Computed values

Task: estimate the HISS + transition-state theory with a kT/h prefactor result for a C₃-back-bonded Si dangling bond near the polar-face interfaces of nitrided SiO2 with 4H-SiC (0.7 Å into the 4H-SiC from interface 1, the Si face, (0001), of 4H-SiC against nitrided SiO2, total charge -1, reaction: Si-H + H in a bond of the channel → bare Si + H2) (remark: one path at one site in one model; the bonds that change differ from those named; only one step of a longer route, starting from an intermediate; the same calculation in HSE06 missed its lab check).
Answer: log10(kf/s⁻¹) with zero-point energy correction at 125 °C -7.3, log10(kf/s⁻¹) with zero-point energy correction at 400 °C 1.2, decadic logarithm of the ZPVE-corrected rate constant of the reverse reaction in s⁻¹ at 125 °C 2.1 and decadic logarithm of the ZPVE-corrected rate constant of the reverse reaction in s⁻¹ at 400 °C 6.7

Task: estimate the HISS + transition-state theory with a kT/h prefactor result for regular network Hf-O bond near the interface of a-SiO2 with an a-HfO2 overlayer (0.9 Å into the amorphous HfO2 from interface 2, total charge 0, reaction: Hf-O + H2 → Hf-H + H-O) (remark: one path at one site in one model; the bonds that change differ from those named; not checked against measurements).
Answer: log10(kf/s⁻¹) with zero-point energy correction at 125 °C -5.6, log10(kf/s⁻¹) with zero-point energy correction at 400 °C 2.2, decadic logarithm of the ZPVE-corrected rate constant of the reverse reaction in s⁻¹ at 125 °C 6.9 and decadic logarithm of the ZPVE-corrected rate constant of the reverse reaction in s⁻¹ at 400 °C 9.6

Q: What does RPBE + transition-state theory with a kT/h prefactor give for an N DB with two Si back bonds and one Ga back bond near the Si3N4/Al0.25Ga0.75N interfaces on the polar faces (1.4 Å into the amorphous Si3N4 from interface 1, the metal face, (0001), of Al0.25Ga0.75N against Si3N4, total charge 0, reaction: N-H → bare N + H on a nearby anion) (remark: one path at one site in one model; a route with other bond changes is lower; not checked against measurements)?
A: The log10(kf/s⁻¹) with zero-point energy correction at 125 °C is 0.5 and the log10(kf/s⁻¹) with zero-point energy correction at 400 °C is 5.8.

Q: What does HSE06 + transition-state theory with a kT/h prefactor give for a Si dangling bond (backed by two Si and one Ge, a centre of the Pb family) near the interface of SiO2 on Si0.75Ge0.25(001) coherently strained to Si (0.9 Å into the Si0.75Ge0.25 from interface 1, total charge 0, reaction: Si-F + H2O → Si-OH + HF) (remark: one path at one site in one model; the reactants have a lower arrangement; not checked against measurements)?
A: The log10(kf/s⁻¹) with zero-point energy correction at 125 °C is 3.3 and the log10(kf/s⁻¹) with zero-point energy correction at 400 °C is 7.5.